Relaxed structures from a DFT study of these cases:
- tetrakis(dimethylamido)hafnium adsorbed on a full inhibitor layer of 1,3-diisopropylimidazol-2-ylidene (bound by IiPr → C9H15N2* + ½ H2; 1.9 per nm²) on bare Ru(0001)
- the reaction Hf(NMe2)4 → C8H23HfN4* + H* (by C-H scission; Hf(NMe2)4 = tetrakis(dimethylamido)hafnium) at a full inhibitor layer of 1,3-diisopropylimidazol-2-ylidene (bound by IiPr → C9H15N2* + ½ H2; 1.9 per nm²) on bare Ru(0001)
- the reaction [C9H15N2]* + Hf(NMe2)4 → NMe2* + [C9H15N2]Hf(NMe2)3* (Hf(NMe2)4 = tetrakis(dimethylamido)hafnium) at a full inhibitor layer of 1,3-diisopropylimidazol-2-ylidene (bound by IiPr → C9H15N2* + ½ H2; 1.9 per nm²) on bare Ru(0001)
- the reaction Hf(NMe2)4 → Hf(NMe2)3* + NMe2* (Hf(NMe2)4 = tetrakis(dimethylamido)hafnium) at a full inhibitor layer of 1,3-diisopropylimidazol-2-ylidene (bound by IiPr → C9H15N2* + ½ H2; 1.9 per nm²) on bare Ru(0001)
- tetrakis(dimethylamido)hafnium adsorbed on a full inhibitor layer of 1,3-diisopropylimidazol-2-ylidene (bound by IiPr → C9H15N2* + ½ H2; 1.9 per nm²), less one molecule per cell, on bare Ru(0001)
- the reaction Hf(NMe2)4 → C8H23HfN4* + H* (by C-H scission; Hf(NMe2)4 = tetrakis(dimethylamido)hafnium) at a full inhibitor layer of 1,3-diisopropylimidazol-2-ylidene (bound by IiPr → C9H15N2* + ½ H2; 1.9 per nm²), less one molecule per cell, on bare Ru(0001)

They can include metastable forms and reference structures, such as a clean host or a free molecule. Learned potentials proposed many of the starting structures, and made any amorphous part.

A slab (C35H69HfN10Ru100), relaxed in r2SCAN+rVV10 with the first 50 atoms held:
215
Lattice="13.485 0 0 -6.7425 11.6784 0 0 0 30" pbc="T T F"
Ru 0 1.557 6
Ru 2.697 1.557 6
Ru 5.394 1.557 6
Ru 8.091 1.557 6
Ru 10.788 1.557 6
Ru -1.349 3.893 6
Ru 1.348 3.893 6
Ru 4.045 3.893 6
Ru 6.742 3.893 6
Ru 9.439 3.893 6
Ru -2.697 6.229 6
Ru 0 6.229 6
Ru 2.697 6.229 6
Ru 5.394 6.229 6
Ru 8.091 6.229 6
Ru -4.046 8.564 6
Ru -1.349 8.564 6
Ru 1.348 8.564 6
Ru 4.045 8.564 6
Ru 6.742 8.564 6
Ru -5.394 10.9 6
Ru -2.697 10.9 6
Ru 0 10.9 6
Ru 2.697 10.9 6
Ru 5.394 10.9 6
Ru 1.348 0.779 8.126
Ru 4.045 0.779 8.126
Ru 6.742 0.779 8.126
Ru 9.439 0.779 8.126
Ru 12.136 0.779 8.126
Ru 0 3.114 8.126
Ru 2.697 3.114 8.126
Ru 5.394 3.114 8.126
Ru 8.091 3.114 8.126
Ru 10.788 3.114 8.126
Ru -1.349 5.45 8.126
Ru 1.348 5.45 8.126
Ru 4.045 5.45 8.126
Ru 6.742 5.45 8.126
Ru 9.439 5.45 8.126
Ru -2.697 7.786 8.126
Ru 0 7.786 8.126
Ru 2.697 7.786 8.126
Ru 5.394 7.786 8.126
Ru 8.091 7.786 8.126
Ru -4.046 10.121 8.126
Ru -1.349 10.121 8.126
Ru 1.348 10.121 8.126
Ru 4.045 10.121 8.126
Ru 6.742 10.121 8.126
Ru 8.073 1.564 10.239
Ru 10.791 1.561 10.24
Ru 1.353 3.891 10.248
Ru -2.691 6.222 10.246
Ru 0.004 6.226 10.249
Ru 8.089 6.229 10.237
Ru -4.062 8.57 10.245
Ru -1.352 8.566 10.245
Ru 1.344 8.552 10.241
Ru 4.048 8.569 10.235
Ru 6.735 8.568 10.236
Ru -5.407 10.896 10.246
Ru -0.017 10.9 10.248
Ru 2.713 10.9 10.241
Ru 5.399 10.888 10.232
Ru 0.008 1.561 10.258
Ru 2.7 1.568 10.258
Ru 5.393 1.552 10.255
Ru -1.353 3.889 10.259
Ru 4.04 3.898 10.259
Ru 6.749 3.887 10.253
Ru 9.433 3.884 10.263
Ru 2.698 6.235 10.251
Ru 5.393 6.225 10.253
Ru -2.689 10.901 10.251
Ru 1.344 0.841 12.348
Ru 4.088 0.8 12.306
Ru 9.467 0.766 12.289
Ru 12.138 0.798 12.268
Ru -0.022 3.105 12.284
Ru 2.716 3.099 12.301
Ru 5.368 3.129 12.285
Ru 10.833 3.12 12.307
Ru -1.358 5.418 12.29
Ru 6.746 5.449 12.28
Ru 9.44 5.412 12.274
Ru 8.136 7.722 12.337
Ru -2.721 7.784 12.292
Ru -0.025 7.804 12.345
Ru 2.687 7.797 12.335
Ru 5.449 7.807 12.278
Ru -3.998 10.119 12.336
Ru -1.334 10.145 12.291
Ru 1.346 10.095 12.256
Ru 6.71 0.744 12.406
Ru 8.068 3.154 12.383
Ru 1.317 5.419 12.374
Ru 4.114 5.438 12.372
Ru 4.037 10.116 12.358
Ru 6.728 10.087 12.398
C 7.944 1.322 13.92
C 2.626 6.522 13.912
C -5.511 10.696 13.877
C -4.208 7.556 14.163
H -3.056 7.561 14.178
N 9.137 0.65 14.405
H 1.491 10.492 14.403
N 1.217 0.344 14.495
N 1.503 5.848 14.542
N 3.818 5.937 14.528
H 4.861 7.731 14.522
C 0.072 7.91 14.493
N -4.369 10.023 14.491
C 3.652 10.221 14.472
H 12.656 0.488 14.579
N 7.962 2.614 14.592
H -1.289 5.442 14.584
H 9.07 6.592 14.655
H 0.819 8.67 14.732
H 6.566 5.933 14.794
H 3.576 9.202 14.835
H 5.443 1.368 14.878
H 0.062 2.747 14.905
H 6.203 3.719 14.903
H -0.884 8.278 14.881
C 2.388 10.927 14.893
H 4.51 10.675 14.978
C 9.915 1.595 15.1
C -4.585 8.675 15.122
C 2.451 0.494 15.185
C 9.245 2.748 15.19
C 0.418 6.639 15.239
C -3.626 11.011 15.186
C -0.008 0.639 15.3
C 2.045 4.809 15.335
C 3.378 4.852 15.323
C 4.693 6.92 15.252
H 7.822 8.625 15.301
H 10.913 1.352 15.416
H 2.772 1.46 15.538
C 6.775 2.982 15.479
C -0.787 5.763 15.514
H -2.632 10.802 15.547
H 9.586 3.692 15.577
C 6.011 6.319 15.658
C 5.876 1.793 15.785
C -0.007 2.072 15.767
H 1.398 4.117 15.839
H 4.082 4.188 15.798
H -0.539 4.862 16.079
H -1.509 6.336 16.101
H 6.621 7.089 16.136
H 6.523 10.305 16.066
H 0.86 6.886 16.221
H 2.946 7.773 16.217
H 6.423 1.008 16.312
H -0.931 2.294 16.305
H -2.763 8.615 16.295
H 5.069 2.137 16.44
H 5.858 5.527 16.387
C -3.844 8.565 16.448
C 2.13 10.879 16.398
C 6.591 11.326 16.448
H 0.818 2.26 16.458
C 3.961 7.465 16.473
H 7.843 4.494 16.657
H 1.977 9.842 16.701
H 1.242 11.449 16.679
C 7.265 3.579 16.79
H -4.068 7.59 16.887
H 4.492 8.334 16.868
H 2.987 11.27 16.953
H 5.681 11.539 17.014
H -6.043 11.396 17.131
H -4.135 9.34 17.161
H 7.876 2.855 17.334
H 10.13 4.899 17.318
H 3.905 6.707 17.259
H 6.402 3.816 17.415
H -0.133 8.659 17.363
H -2.009 3.796 17.627
H 2.296 3.033 17.878
C 10.67 4.354 18.11
H -1.563 8.016 18.184
H 2.587 4.71 18.349
C -0.538 8.357 18.341
H 2.162 8.037 18.427
H 9.963 3.627 18.54
H 0.167 1.919 18.701
C 2.191 3.756 18.703
N 0.242 7.309 18.958
H -0.57 9.259 18.973
N 0.817 3.898 19.119
N -2.291 5.259 19.103
H 9.527 6.562 19.085
C 1.58 7.738 19.308
C 0.235 2.635 19.533
H 2.832 3.393 19.522
Hf -0.34 5.497 19.644
C -3.348 5.974 19.788
H 2.131 6.927 19.803
H -0.789 2.781 19.906
H 1.565 8.592 20.003
H 0.813 2.153 20.336
H 9.456 5.291 20.319
H -2.936 6.667 20.527
H -0.626 7.789 21.618
N -0.262 5.722 21.673
H 0.179 3.714 22.11
C -0.497 6.983 22.345
C -0.017 4.659 22.622
H -1.397 6.951 22.978
H 0.346 7.255 22.999
H -0.874 4.503 23.294
H 0.855 4.875 23.257

A slab (C35H69HfN10Ru100), relaxed in r2SCAN+rVV10 with the first 50 atoms held:
215
Lattice="13.485 0 0 -6.7425 11.6784 0 0 0 30" pbc="T T F"
Ru 0 1.557 6
Ru 2.697 1.557 6
Ru 5.394 1.557 6
Ru 8.091 1.557 6
Ru 10.788 1.557 6
Ru -1.349 3.893 6
Ru 1.348 3.893 6
Ru 4.045 3.893 6
Ru 6.742 3.893 6
Ru 9.439 3.893 6
Ru -2.697 6.229 6
Ru 0 6.229 6
Ru 2.697 6.229 6
Ru 5.394 6.229 6
Ru 8.091 6.229 6
Ru -4.046 8.564 6
Ru -1.349 8.564 6
Ru 1.348 8.564 6
Ru 4.045 8.564 6
Ru 6.742 8.564 6
Ru -5.394 10.9 6
Ru -2.697 10.9 6
Ru 0 10.9 6
Ru 2.697 10.9 6
Ru 5.394 10.9 6
Ru 1.348 0.779 8.126
Ru 4.045 0.779 8.126
Ru 6.742 0.779 8.126
Ru 9.439 0.779 8.126
Ru 12.136 0.779 8.126
Ru 0 3.114 8.126
Ru 2.697 3.114 8.126
Ru 5.394 3.114 8.126
Ru 8.091 3.114 8.126
Ru 10.788 3.114 8.126
Ru -1.349 5.45 8.126
Ru 1.348 5.45 8.126
Ru 4.045 5.45 8.126
Ru 6.742 5.45 8.126
Ru 9.439 5.45 8.126
Ru -2.697 7.786 8.126
Ru 0 7.786 8.126
Ru 2.697 7.786 8.126
Ru 5.394 7.786 8.126
Ru 8.091 7.786 8.126
Ru -4.046 10.121 8.126
Ru -1.349 10.121 8.126
Ru 1.348 10.121 8.126
Ru 4.045 10.121 8.126
Ru 6.742 10.121 8.126
Ru 8.069 1.566 10.207
Ru 10.816 1.57 10.222
Ru 6.729 3.894 10.235
Ru 9.456 3.893 10.242
Ru -2.684 6.217 10.246
Ru 8.092 6.23 10.243
Ru -4.061 8.572 10.241
Ru -1.349 8.573 10.243
Ru 1.339 8.551 10.244
Ru 4.049 8.566 10.231
Ru 6.738 8.57 10.242
Ru -5.403 10.895 10.245
Ru 2.705 10.875 10.229
Ru 5.4 10.887 10.249
Ru 5.398 1.547 10.27
Ru 0.006 1.567 10.261
Ru 2.709 1.567 10.259
Ru -1.368 3.878 10.268
Ru 1.349 3.89 10.257
Ru 4.035 3.901 10.265
Ru 0.003 6.223 10.257
Ru 2.701 6.237 10.25
Ru 5.393 6.23 10.254
Ru -2.686 10.905 10.258
Ru -0.012 10.908 10.258
Ru 9.463 0.74 12.198
Ru 1.36 0.84 12.337
Ru 4.1 0.801 12.319
Ru 12.152 0.793 12.276
Ru -0.011 3.101 12.294
Ru 2.702 3.106 12.303
Ru 5.363 3.135 12.289
Ru 8.053 3.167 12.283
Ru -1.358 5.418 12.301
Ru 9.445 5.425 12.268
Ru 6.732 5.457 12.274
Ru 8.138 7.715 12.34
Ru -2.713 7.785 12.284
Ru -0.034 7.801 12.341
Ru 2.682 7.816 12.339
Ru 5.45 7.816 12.28
Ru -3.991 10.109 12.338
Ru 1.345 10.091 12.269
Ru -1.311 10.154 12.295
Ru 6.744 0.766 12.449
Ru 1.325 5.423 12.376
Ru 4.121 5.449 12.382
Ru 4.045 10.122 12.364
Ru 6.745 10.092 12.402
Ru 10.762 3.055 12.589
C 8.113 1.492 13.892
C 2.616 6.548 13.911
C -5.462 10.681 13.877
N 9.382 0.882 14.248
C -4.177 7.517 14.16
H -3.029 7.559 14.181
C 10.37 1.926 14.447
N 8.23 2.869 14.36
N 1.326 0.333 14.483
C 9.66 3.175 14.468
H -1.142 5.24 14.489
N 1.501 5.865 14.544
N 3.814 5.992 14.539
C 0.058 7.913 14.489
N -4.341 9.972 14.488
C 3.801 10.38 14.498
H 12.781 0.504 14.646
H 4.799 7.819 14.562
H 9.12 6.547 14.651
H 0.819 8.667 14.721
H 1.712 10.816 14.712
H 5.621 2.027 14.907
H 0.306 2.74 14.888
H 6.74 4.209 14.912
H 6.589 6.21 14.914
H -0.889 8.295 14.889
H 3.583 9.385 14.877
H 4.753 10.684 14.94
C 2.678 11.272 14.982
C 2.582 0.448 15.143
H 11.182 1.684 15.116
H 9.933 3.998 15.113
C -4.597 8.63 15.109
C 0.387 6.63 15.219
H 7.801 8.59 15.224
C -3.549 10.936 15.161
C 0.14 0.655 15.332
C 3.387 4.903 15.336
C 4.624 7.013 15.295
C 7.257 3.379 15.397
C 2.056 4.846 15.355
C -0.811 5.721 15.43
H 2.943 1.405 15.487
H -2.561 10.687 15.517
C 0.19 2.096 15.768
C 6.219 2.331 15.77
H 4.103 4.254 15.812
H -1.646 6.308 15.817
C 5.951 6.471 15.765
H 1.418 4.165 15.883
H -0.611 4.911 16.138
H 6.681 1.435 16.189
H 0.796 6.858 16.215
H 2.824 7.881 16.164
H 6.664 10.34 16.153
H -0.731 2.372 16.279
H 6.457 7.246 16.347
H 5.822 5.607 16.419
H -2.855 8.504 16.409
H 1.012 2.269 16.468
H 5.56 2.763 16.531
H 8.574 4.768 16.459
C 3.82 7.553 16.473
C -3.946 8.52 16.483
C 6.769 11.369 16.504
C 2.685 11.522 16.49
C 7.977 3.873 16.644
H 10.355 0.329 16.806
H 8.586 0.47 16.799
H -4.263 7.578 16.936
H 4.341 8.41 16.905
H 2.613 10.567 17.016
H 8.627 3.098 17.056
H -4.241 9.336 17.148
H -5.837 11.437 17.15
H 5.888 11.614 17.102
H 3.707 6.79 17.247
H 10.924 3.22 17.283
H 7.236 4.125 17.404
H 0.609 8.498 17.687
H 3.042 3.079 17.767
H -3.066 5.681 17.793
H -0.907 7.606 17.805
C 11.239 3.146 18.336
H 3.045 4.779 18.255
H 11.999 2.364 18.402
C -0.054 7.965 18.385
C 2.87 3.763 18.615
H 1.309 1.548 18.809
N -1.734 4.4 18.832
C -2.74 5.442 18.817
H 10.361 2.814 18.911
N 0.626 6.869 19.037
N 1.533 3.634 19.138
H 2.533 7.791 19.103
H -0.421 8.71 19.11
H -2.353 6.372 19.256
H 3.631 3.522 19.374
H 9.851 5.157 19.393
C 1.269 2.292 19.62
Hf 0.065 4.976 19.562
C 1.788 7.336 19.772
H 0.274 2.228 20.076
H 2.287 6.506 20.287
H 1.995 1.985 20.388
H 1.525 8.081 20.538
N -0.098 4.886 21.6
H -2.193 4.967 21.697
H 1.978 4.717 21.888
C -1.327 4.917 22.361
C 1.057 4.814 22.47
H -1.44 4.017 22.986
H -1.372 5.784 23.039
H 1.002 3.943 23.14
H 1.155 5.706 23.108

A slab (C27H45N6Ru100), relaxed in r2SCAN+rVV10 with the first 50 atoms held:
178
Lattice="13.485 0 0 -6.7425 11.6784 0 0 0 25" pbc="T T F"
Ru 0 1.557 6
Ru 2.697 1.557 6
Ru 5.394 1.557 6
Ru 8.091 1.557 6
Ru 10.788 1.557 6
Ru -1.349 3.893 6
Ru 1.348 3.893 6
Ru 4.045 3.893 6
Ru 6.742 3.893 6
Ru 9.439 3.893 6
Ru -2.697 6.229 6
Ru 0 6.229 6
Ru 2.697 6.229 6
Ru 5.394 6.229 6
Ru 8.091 6.229 6
Ru -4.046 8.564 6
Ru -1.349 8.564 6
Ru 1.348 8.564 6
Ru 4.045 8.564 6
Ru 6.742 8.564 6
Ru -5.394 10.9 6
Ru -2.697 10.9 6
Ru 0 10.9 6
Ru 2.697 10.9 6
Ru 5.394 10.9 6
Ru 1.348 0.779 8.126
Ru 4.045 0.779 8.126
Ru 6.742 0.779 8.126
Ru 9.439 0.779 8.126
Ru 12.136 0.779 8.126
Ru 0 3.114 8.126
Ru 2.697 3.114 8.126
Ru 5.394 3.114 8.126
Ru 8.091 3.114 8.126
Ru 10.788 3.114 8.126
Ru -1.349 5.45 8.126
Ru 1.348 5.45 8.126
Ru 4.045 5.45 8.126
Ru 6.742 5.45 8.126
Ru 9.439 5.45 8.126
Ru -2.697 7.786 8.126
Ru 0 7.786 8.126
Ru 2.697 7.786 8.126
Ru 5.394 7.786 8.126
Ru 8.091 7.786 8.126
Ru -4.046 10.121 8.126
Ru -1.349 10.121 8.126
Ru 1.348 10.121 8.126
Ru 4.045 10.121 8.126
Ru 6.742 10.121 8.126
Ru 8.068 1.566 10.206
Ru 10.817 1.569 10.22
Ru 6.729 3.894 10.235
Ru 9.456 3.893 10.242
Ru -2.684 6.218 10.245
Ru 8.091 6.23 10.243
Ru -4.061 8.573 10.241
Ru -1.349 8.574 10.242
Ru 1.34 8.55 10.243
Ru 4.049 8.565 10.231
Ru 6.738 8.57 10.241
Ru -5.403 10.896 10.246
Ru 2.705 10.873 10.227
Ru 5.401 10.887 10.249
Ru 5.398 1.547 10.271
Ru 0.008 1.566 10.262
Ru 2.707 1.566 10.262
Ru -1.367 3.878 10.266
Ru 1.349 3.89 10.259
Ru 4.035 3.902 10.267
Ru 0.003 6.223 10.257
Ru 2.701 6.237 10.252
Ru 5.392 6.229 10.255
Ru -2.686 10.906 10.259
Ru -0.012 10.909 10.258
Ru 9.463 0.737 12.193
Ru 1.355 0.84 12.346
Ru 4.101 0.801 12.32
Ru 12.152 0.791 12.275
Ru -0.01 3.101 12.294
Ru 2.702 3.105 12.306
Ru 5.364 3.135 12.291
Ru 8.057 3.168 12.284
Ru -1.358 5.417 12.298
Ru 9.444 5.425 12.266
Ru 6.731 5.457 12.276
Ru 8.138 7.715 12.338
Ru -2.713 7.786 12.283
Ru -0.034 7.803 12.338
Ru 2.683 7.813 12.341
Ru 5.451 7.815 12.281
Ru -3.99 10.111 12.339
Ru 1.345 10.091 12.268
Ru -1.311 10.155 12.294
Ru 1.32 5.425 12.379
Ru 4.119 5.449 12.386
Ru 4.045 10.12 12.36
Ru 6.745 10.089 12.403
Ru 6.746 0.77 12.451
Ru 10.768 3.054 12.572
C 8.124 1.497 13.894
C 2.611 6.55 13.92
C -5.463 10.676 13.878
C -4.168 7.515 14.149
N 9.388 0.875 14.24
H -3.017 7.552 14.169
C 10.389 1.907 14.429
N 8.262 2.874 14.36
N 1.309 0.324 14.501
C 9.695 3.165 14.457
H -1.206 5.328 14.502
N 1.487 5.871 14.542
C 0.055 7.927 14.483
N -4.335 9.971 14.485
C 3.79 10.362 14.493
N 3.8 5.989 14.558
H 9.13 6.545 14.639
H 4.794 7.807 14.58
H 12.763 0.441 14.679
H 0.816 8.681 14.712
H 1.705 10.816 14.696
H 5.644 2.098 14.914
H 6.575 6.202 14.917
H -0.891 8.311 14.881
H 3.555 9.367 14.861
H 4.742 10.647 14.947
H 0.148 2.708 14.989
H 6.821 4.246 14.951
C 2.674 11.263 14.972
H 11.206 1.657 15.087
H 9.981 3.979 15.106
C -4.577 8.625 15.106
C 2.566 0.445 15.157
C 0.382 6.648 15.223
H 7.824 8.578 15.241
C -3.549 10.94 15.158
C 2.032 4.831 15.335
C 3.364 4.894 15.342
C 4.617 7.004 15.315
C 0.119 0.598 15.365
C 7.319 3.395 15.416
C -0.822 5.752 15.448
H 2.922 1.401 15.505
H -2.555 10.703 15.502
C 0.124 2.027 15.848
C 6.255 2.37 15.779
H 1.389 4.114 15.805
H 4.073 4.231 15.81
C 5.944 6.454 15.775
H -1.622 6.336 15.905
H -0.605 4.904 16.102
H 6.714 10.257 16.135
H 6.695 1.453 16.176
H 0.796 6.891 16.217
H 2.83 7.894 16.179
H -0.777 2.231 16.432
H 5.818 5.583 16.42
H 6.455 7.222 16.362
H -2.808 8.52 16.37
H 0.981 2.215 16.5
H 8.664 4.752 16.485
C 3.819 7.554 16.493
C -3.897 8.51 16.466
C 6.777 11.28 16.513
C 2.673 11.51 16.479
H 5.613 2.803 16.552
C 8.069 3.854 16.661
H 10.343 0.313 16.801
H 8.575 0.462 16.783
H -4.183 7.555 16.912
H 4.35 8.408 16.919
H 8.728 3.069 17.042
H 2.592 10.555 17.002
H -4.196 9.309 17.148
H 5.883 11.474 17.108
H -5.837 11.365 17.168
H 3.697 6.798 17.272
H 7.344 4.092 17.441

A slab (C35H69HfN10Ru100), relaxed in r2SCAN+rVV10 with the first 50 atoms held:
215
Lattice="13.485 0 0 -6.7425 11.6784 0 0 0 30" pbc="T T F"
Ru 0 1.557 6
Ru 2.697 1.557 6
Ru 5.394 1.557 6
Ru 8.091 1.557 6
Ru 10.788 1.557 6
Ru -1.349 3.893 6
Ru 1.348 3.893 6
Ru 4.045 3.893 6
Ru 6.742 3.893 6
Ru 9.439 3.893 6
Ru -2.697 6.229 6
Ru 0 6.229 6
Ru 2.697 6.229 6
Ru 5.394 6.229 6
Ru 8.091 6.229 6
Ru -4.046 8.564 6
Ru -1.349 8.564 6
Ru 1.348 8.564 6
Ru 4.045 8.564 6
Ru 6.742 8.564 6
Ru -5.394 10.9 6
Ru -2.697 10.9 6
Ru 0 10.9 6
Ru 2.697 10.9 6
Ru 5.394 10.9 6
Ru 1.348 0.779 8.126
Ru 4.045 0.779 8.126
Ru 6.742 0.779 8.126
Ru 9.439 0.779 8.126
Ru 12.136 0.779 8.126
Ru 0 3.114 8.126
Ru 2.697 3.114 8.126
Ru 5.394 3.114 8.126
Ru 8.091 3.114 8.126
Ru 10.788 3.114 8.126
Ru -1.349 5.45 8.126
Ru 1.348 5.45 8.126
Ru 4.045 5.45 8.126
Ru 6.742 5.45 8.126
Ru 9.439 5.45 8.126
Ru -2.697 7.786 8.126
Ru 0 7.786 8.126
Ru 2.697 7.786 8.126
Ru 5.394 7.786 8.126
Ru 8.091 7.786 8.126
Ru -4.046 10.121 8.126
Ru -1.349 10.121 8.126
Ru 1.348 10.121 8.126
Ru 4.045 10.121 8.126
Ru 6.742 10.121 8.126
Ru 8.071 1.568 10.209
Ru 10.813 1.566 10.225
Ru 6.731 3.895 10.234
Ru 9.455 3.887 10.244
Ru -2.684 6.218 10.242
Ru 0.005 6.222 10.249
Ru 8.091 6.229 10.242
Ru -4.062 8.574 10.238
Ru -1.35 8.573 10.238
Ru 1.342 8.552 10.24
Ru 4.048 8.563 10.229
Ru 6.736 8.566 10.237
Ru -5.403 10.894 10.245
Ru 2.702 10.881 10.23
Ru 5.403 10.887 10.245
Ru 5.399 1.542 10.276
Ru 0.007 1.566 10.26
Ru 2.708 1.567 10.259
Ru -1.362 3.878 10.261
Ru 1.352 3.889 10.258
Ru 4.033 3.901 10.269
Ru 2.703 6.235 10.25
Ru 5.39 6.229 10.254
Ru -2.689 10.907 10.264
Ru -0.009 10.911 10.268
Ru 9.465 0.738 12.225
Ru 1.356 0.838 12.344
Ru 4.076 0.813 12.33
Ru 12.156 0.787 12.274
Ru -0.002 3.102 12.291
Ru 2.699 3.104 12.305
Ru 5.374 3.139 12.295
Ru 8.062 3.175 12.292
Ru -1.356 5.42 12.288
Ru 9.445 5.427 12.262
Ru 6.731 5.463 12.27
Ru 8.135 7.714 12.334
Ru -2.719 7.789 12.277
Ru -0.035 7.805 12.318
Ru 2.679 7.807 12.341
Ru 5.447 7.808 12.279
Ru -3.998 10.106 12.348
Ru -1.317 10.132 12.312
Ru 1.361 10.084 12.27
Ru 4.052 10.117 12.343
Ru 1.317 5.425 12.38
Ru 4.107 5.443 12.384
Ru 6.743 10.083 12.393
Ru 6.784 0.78 12.503
Ru 10.8 3.051 12.556
H 5.445 0.003 13.442
C 8.199 1.497 13.949
C 2.562 6.542 13.922
C -5.475 10.65 13.881
C -4.178 7.498 14.146
H -3.029 7.55 14.164
N 9.464 0.876 14.29
C 10.477 1.91 14.43
N 8.363 2.894 14.358
C 9.796 3.179 14.432
H -1.37 5.495 14.432
C 0.024 7.961 14.448
N 1.297 0.305 14.49
N 1.415 5.89 14.538
N -4.363 9.947 14.514
C 3.861 10.332 14.47
H 5.616 3.602 14.591
N 3.731 5.956 14.58
H 9.131 6.521 14.628
H 4.775 7.742 14.574
H 12.753 0.424 14.688
H 0.81 8.692 14.675
H -0.914 8.376 14.83
H 3.599 9.338 14.825
H 1.8 10.81 14.766
H 6.446 5.994 14.85
H 4.83 10.573 14.91
H 0.131 2.688 14.991
C 2.782 11.248 15.002
H 11.299 1.675 15.085
H 10.066 3.997 15.091
C -4.593 8.594 15.116
C 2.548 0.423 15.159
H 6 1.99 15.22
C 0.31 6.68 15.191
C -3.591 10.908 15.205
C 4.586 6.949 15.315
H 7.81 8.535 15.26
C 0.116 0.579 15.366
C 6.119 3.057 15.405
H 7.697 4.516 15.409
C 1.925 4.864 15.365
C 3.255 4.9 15.393
C -0.918 5.813 15.39
H 2.913 1.388 15.474
C 7.579 3.432 15.501
H -2.598 10.661 15.557
C 5.905 6.351 15.734
H -0.329 11.624 15.799
C 0.137 2.008 15.851
H 1.26 4.183 15.859
H 3.931 4.249 15.915
H -1.675 6.391 15.924
H -0.718 4.901 15.957
H 6.708 10.237 16.139
H 0.704 6.915 16.196
H 6.51 7.124 16.213
H 2.849 7.899 16.216
H 5.628 3.306 16.348
H -0.034 9.834 16.264
H -2.81 8.498 16.366
H -0.738 2.212 16.474
H 1.022 2.197 16.465
H 5.777 5.537 16.45
C 3.835 7.529 16.509
C -3.9 8.47 16.471
C -0.455 10.802 16.498
C 6.783 11.26 16.515
C 2.881 11.441 16.515
H 10.473 0.398 16.78
C 8.14 2.987 16.85
H 8.713 0.194 16.931
H 9.219 3.131 16.93
H -4.169 7.507 16.91
H 4.403 8.366 16.92
H 7.919 1.934 17.026
H 3.031 10.466 16.983
H 5.898 11.46 17.123
H 4.331 0.889 17.197
H -4.204 9.259 17.163
H -5.821 11.339 17.156
H 3.706 6.778 17.293
H 7.659 3.568 17.641
N -1.124 10.948 17.65
C 5.086 0.598 17.935
H 5.883 1.349 17.932
H -1.109 6.017 18.171
H 1.157 6.964 18.287
H 4.614 0.615 18.926
H -2.453 6.9 18.907
H -4.268 11.081 18.925
C -1.39 6.666 19.011
N -0.597 7.881 19.033
C 0.819 7.586 19.129
H 1.414 8.504 19.115
H 1.282 10.993 19.224
Hf -1.358 9.743 19.337
H -5.257 9.693 19.393
C -4.454 10.366 19.73
H -1.261 6.077 19.934
H 1.063 7.044 20.056
N -3.248 9.639 20.051
C 1.1 11.203 20.284
H 7.919 0.616 20.413
H -4.837 10.922 20.599
N -0.197 10.709 20.7
H -4.192 7.902 20.821
H 1.92 10.747 20.859
C -3.454 8.666 21.106
H -2.519 8.14 21.34
H -3.804 9.138 22.035
C -0.474 11.016 22.084
H 6.283 0.423 22.268
H -1.46 10.645 22.372
H 0.269 10.565 22.759
